{"compound": "InCoF4", "space_group": "P-43m", "method": "DFT-PBE", "atomic volume [Å3/atom]": 17.8}
{"compound": "Ba2Mg2MnF10", "space_group": "C2/m", "method": "PBE+U", "magnetization M [μB/atom]": 0.00}
{"compound": "H2NaO2Rb", "space_group": "Pm", "system": "-3% uniaxial strain along [001], other dimensions held", "method": "SevenNet-0 (machine-learned potential)", "strain energy [meV per atom]": 1.622, "tension-positive uniaxial stress [GPa]": -1.048}
{"compound": "BrPTi", "space_group": "P3m1", "method": "PBE+D3(BJ)", "unit-cell edge length a [Å]": 3.491, "c-axis lattice parameter [Å]": 5.893, "D_calc [g cm⁻³]": 4.239, "mean distance to the closest neighbouring atom [Å]": 2.483, "minimum first-shell coordination distance d_min of Ti [Å]": 2.382, "longest Ti–X distance (X = first-shell neighbor) [Å]": 2.683}
{"compound": "As2MoP2W", "space_group": "Cm", "system": "-1% biaxial strain in the (100) plane", "method": "DFT (r2SCAN)", "longest As–X distance (X = first-shell neighbor) [Å]": 2.614, "lattice strain Δd/d_0 of the (100) planes [%]": 0.503}
{"compound": "CdZn5O6", "space_group": "Cm", "method": "PBE0@PBE", "theoretical bandgap [eV]": 2.74}
{"compound": "Se", "space_group": "P3_121", "system": "+3% biaxial strain in the (0001) plane", "method": "PBE+D3(BJ)", "strain energy [meV per atom]": 3.421, "direction-averaged in-plane stress σ_ip (positive for tension) [GPa]": 0.772}
{"compound": "Ge3HfO8", "space_group": "Pmmm", "method": "DFT-PBE", "theoretical direct gap E_g,dir [eV]": 1.037}
{"compound": "HfMoN3Ti", "space_group": "Imm2", "system": "+3% biaxial strain in the (001) plane, other dimensions held", "method": "DFT-PBE", "electronic DOS in a window of about ±0.2 eV centered on the Fermi energy [states/eV per atom]": 0.452, "strain energy [meV per atom]": 35.80, "direction-averaged in-plane stress σ_ip (positive for tension) [GPa]": 17.17}
{"compound": "LuScSi2O7", "space_group": "C2", "system": "at 8 GPa", "method": "DFT (r2SCAN)", "atomic volume [Å3/atom]": 11.5}
{"compound": "SrPbRu2O6", "space_group": "I-42m", "method": "DFT-PBE", "formation energy per atom [eV per atom]": -1.35}
{"compound": "CrP2Ta", "space_group": "P3m1", "method": "MACE-MPA-0 (machine-learned potential)", "atomic volume [Å3/atom]": 17.6}
{"compound": "InAl2P2As", "space_group": "Imm2", "method": "DFT-PBEsol", "D_calc [g cm⁻³]": 3.713, "mean distance to the closest neighbouring atom [Å]": 2.423, "unit-cell edge length a [Å]": 4.003, "b-axis lattice constant [Å]": 4.020, "c-axis lattice parameter [Å]": 16.99, "mean In-site bond distance (CN = 4) [Å]": 2.559}
{"compound": "cubic BAs", "space_group": "F-43m", "system": "+2.25% shear strain between [001] and [110]", "method": "PET-OMat-S (machine-learned potential)", "lowest q = 0 optical phonon frequency ν_opt (minus sign if imaginary) [cm^-1]": 677.6}
{"compound": "GaSbTi6", "space_group": "P-6m2", "system": "at 7.5 GPa", "method": "DFT (r2SCAN)", "atomic volume [Å3/atom]": 16.1}
{"compound": "Cu4S2SeTe", "space_group": "P3m1", "method": "PET-MAD-S 1.6 (machine-learned potential)", "lowest q = 0 optical phonon frequency ν_opt (minus sign if imaginary) [cm^-1]": 34.52}